Calculated properties

| Compound | Space group | System | experiment | Method | Remark | Result |
|---|---|---|---|---|---|---|
| MnPtF6 | R-3 | - | - | HISS | - | largest spin moment on one atom 4.474 μB |
| Cs₂SrMnBr₆ | Fm3̄m, #225 | - | - | r²SCAN+rVV10 | - | largest spin moment on one atom 4.591 μB |
| CrSnO₂ | P6₃/mmc, #194 | - | - | DFT-LDA | - | largest spin moment on one atom 3.042 μB |
| Fe₂Co | Fd3̄m, #227 | - | - | GGA-PBEsol | - | largest spin moment on one atom 1.845 μB |
| LiFeF₆ | P312, #149 | - | - | r²SCAN+SOC | - | largest spin moment on one atom 2.449 μB; largest orbital moment on one atom, in size 0.003 μB |
| GdVO₄ | P4/nbm, #125 | -2% uniaxial strain parallel to [110] | - | optB86b-vdW+U+SOC | - | largest spin moment on one atom 6.801 μB; largest orbital moment on one atom, in size 0.007 μB |
| Mg2V2IBr7 | Cm | - | - | vdW-DF-cx | not the ground state | largest spin moment on one atom 2.615 μB |
| VO₂ | Pnnm, #58 | at the lattice parameters of MnO₂ | - | HSE06 hybrid DFT | - | largest spin moment on one atom 0.871 μB |
| AgMn₂InTe₄ | I4̄2m, #121 | ε_biax = +1.5% in the (001) plane, all other strains zero | - | MS0 | - | largest spin moment on one atom 4.372 μB; energy relative to the unstrained cell 5.504 meV/atom; mean in-plane stress, positive in tension 1.397 GPa |
| AuO₂F₆ | P1̄, #2 | at p = 1 GPa | - | DFT-LDA | - | largest spin moment on one atom 0.425 μB |
| NaMoIn₂F₆ | Fm3̄m, #225 | - | - | GGA-PBEsol | - | largest spin moment on one atom 1.876 μB |
| spinel Ni₂GeO₄ | - | -2% isotropic strain within the (001) plane | unstrained Ni2GeO4 (cubic, Fd-3m): ordered moment = 2.2 μB (for Ni, 4.2 K) | mTASK | - | largest spin moment on one atom 1.721 μB |